DFT results

ordered Ag2ZnSi0.5Ge0.5Se2Te2 (C2) by MACE-MPA-0 (machine-learned potential) => min. optical phonon freq. at Γ (imag. as negative) 14.10 1/cm
CoIn5Pd4 (P4/mmm) by MACE-MPA-0 (machine-learned potential) => min. optical phonon freq. at Γ (imag. as negative) 41.40 1/cm
Mn2V2W (R-3m) by PET-OMat-S (machine-learned potential) => min. optical phonon freq. at Γ (imag. as negative) 201.7 1/cm
ordered Ca0.2Sr0.8O (C2/m) by PET-MAD-S 1.6 (machine-learned potential) => min. optical phonon freq. at Γ (imag. as negative) 105.5 1/cm
Pb2CoWO6 (lead cobalt tungstate) (C2/m) by CHGNet 0.3.0 (machine-learned potential) => min. optical phonon freq. at Γ (imag. as negative) 25.81 1/cm
K2CdPb (Cmcm) by optB88-vdW => min. optical phonon freq. at Γ (imag. as negative) 40.65 1/cm
F2I4PbRb2 (I4/mmm) by SevenNet-l3i5 (machine-learned potential) => min. optical phonon freq. at Γ (imag. as negative) -28.60 1/cm
CsPbH (P21/m) by DFT-PBEsol => min. optical phonon freq. at Γ (imag. as negative) 44.00 1/cm
Al2CuNi (P4/mmm) by BEEF-vdW => min. optical phonon freq. at Γ (imag. as negative) 145.2 1/cm
LuGe3 (Cmcm) by DFT-PBEsol => min. optical phonon freq. at Γ (imag. as negative) 60.98 1/cm
Zn2GeO4 (R-3), -3% uniaxial strain along [0001], other dimensions held by rigid-ion Morse (force field) => min. optical phonon freq. at Γ (imag. as negative) 67.48 1/cm
MnB2 (manganese diboride) (P6/mmm) by DFT (LDA) (remark: not the ground state) => min. optical phonon freq. at Γ (imag. as negative) 397.9 1/cm